Within HISS, Ba2EuCaMg2 (I4/mmm) (remark: not the ground state) is found to have a density of electronic states g(E) within roughly 0.4 eV on either side of the Fermi level of 0.889 states/eV per atom, a spin polarization near the Fermi level of -1.50 % and a maximum spin magnetic moment on a single atom of 7.107 μ_B.

HgPtCl6 (C2/m) (+3% uniaxial strain along [001], other dimensions held) was studied in vdW-DF, where its computed direct band gap equals 1.014 eV.

HfZrVN3 (P-6m2) was studied in DFT (r2SCAN) (remark: doubtful), where its ab-plane electron-phonon resistivity at 300 K equals 120.6 μΩ·cm, its phonon contribution to the c-axis resistivity at 300 K equals 111.7 μΩ·cm, its electron-phonon coupling constant λ equals 0.975 and its electronic MFP λ_e (T = 300 K) equals 1.422 nm.

Within hybrid DFT (HSE06), TaVGa2 (Amm2) (+0.8% biaxial strain in the (001) plane) is found to have a density of electronic states g(E) within roughly 0.2 eV on either side of the Fermi level of 0.219 states/eV per atom, an average Fermi velocity of 3.937 10⁵ m/s, a strain energy E_s of 1.648 meV/atom and an average in-plane stress (tensile positive) of 2.136 GPa.

Within HISS, Cu2CdSnSSe3 (Cm) (+1% uniaxial strain along [010]) is found to have a computed direct band gap of 1.322 eV, a strain energy E_s of 0.541 meV/atom and an axial stress under uniaxial loading (tensile positive) of 0.741 GPa.

As measured, unstrained ZrO2 (phase not stated) has an electronic permittivity of 4.8 (from refractive index squared) and a refractive index of 2.05. Within SOGGA11, zirconium dioxide (C2/m) (on the lattice of SnO2) is found to have a relative permittivity ε_r (electronic contribution, averaged over directions) of 4.058 and an orientationally averaged refractive index in the long-wavelength limit of 2.014.

La4Sn3Ge (Cm) was studied in SevenNet-l3i5 (machine-learned potential), where its ΔH_f equals -0.81 eV atom⁻¹.

Within DFT (PBEsol), BaZnSbH (P3m1) is found to have an elastic stiffness c13 of 25.47 GPa, an elastic stiffness c33 of 58.50 GPa, an elastic stiffness c44 of 36.58 GPa, an isotropic Poisson ratio (VRH) of 0.210, a polycrystalline longitudinal sound velocity of 3.900 km s⁻¹ and a transverse sound velocity v_t of the polycrystalline aggregate of 2.363 km s⁻¹.